r²SCAN+rVV10 shifted to the HSE06 gap predicts that monoclinic C2H6CsF2Ga (space group C2/c, #15) has a refractive index at long wavelengths of 1.53, an electronic permittivity of 2.36, a refractive index at 589 nm of 1.55, a birefringence at long wavelengths of 0.045, a birefringence at 589 nm of 0.051 and a Abbe number of 58.

r2SCAN meta-GGA gives PuCu2 (space group Imma) a largest spin moment within a sphere of 4.90 μB.